HSE06+D3(BJ) predicts that monoclinic Hf$_{2}$TaSe$_{6}$ in C2/m has a theoretical energy gap of 0.0 eV.
optB86b-vdW gives LiZrCoSi in P-43m a net magnetization of 0.1 Bohr magnetons per atom.
rev-vdW-DF2 gives monoclinic Mo$_{3}$SSe$_{5}$ in Cm (+1.5% biaxial strain parallel to (001), zero out-of-plane strain) (remark: doubtful) an electron effective mass m* of 0.65 m_0.
MS-PBEl predicts that tetragonal Ni$_{4}$PtAl$_{5}$ in P4/mmm has a D(E) averaged from about 0.2 eV below to about 0.2 eV above E$_{F}$ of 0.403 states/eV per atom.
HSE06 gives tetragonal Ta$_{2}$MnPd$_{9}$ in I4/mmm (+1.2% strain applied along the [100] axis) (remark: not the ground state) a net magnetization of 0.4 Bohr magnetons per atom.
r²SCAN0 gives trigonal GeSb$_{4}$S$_{7}$ in P$\bar{3}$m1 a theoretical energy gap of 1.5 eV.
HSE06 gives PtCd7 in Fm-3m a D(E) averaged from about 0.2 eV below to about 0.2 eV above E$_{F}$ of 0.216 states/eV per atom.
HSE03 gives trigonal Zn$_{6}$CAs$_{2}$ in P$\bar{3}$1m (under an applied pressure of 10 GPa) a D(E) averaged from about 0.2 eV below to about 0.2 eV above E$_{F}$ of 0.157 states/eV per atom.
vdW-DF-cx predicts that rhombohedral Na$_{2}$HgMnCl$_{6}$ in R3 (remark: doubtful) has a m$_{h}$* (harmonic average over directions) of 1.264 m_0.
HSE06 predicts that KNbO3 in Pm-3m (at 8 GPa) (remark: doubtful) has a m$_{h}$* (harmonic average over directions) of 1.340 m_0.
HSE06+D3 predicts that fcc Ar in Fm-3m (remark: doubtful: two programs disagree under rVV10) has a cell length a of 5.541 Å and an avg. NN distance r$_{NN}$ of 3.918 Å. Measurements on it find a = 5.31 Å (fcc, 4 K).
DD-r²SCANH predicts that orthorhombic CsCN in Pmmn has a theoretical smallest direct gap of 9.642 eV.